{"formula": "AcGaO3", "sg": "Cm", "xc": "GGA-PBEsol", "ΔHf [eV/atom]": -2.52}
{"formula": "LaLuS3", "sg": "Cmcm", "xc": "r²SCAN", "total magnetic moment per atom [μ_B/atom]": 0.00}
{"formula": "MgGaCl3", "sg": "Pm-3m", "xc": "r2SCAN+rVV10", "V/N [Å^3/atom]": 23.5}
{"formula": "Na2LiAlF6", "sg": "R3, #146", "xc": "HSE", "calculated E_gap [eV]": 9.82}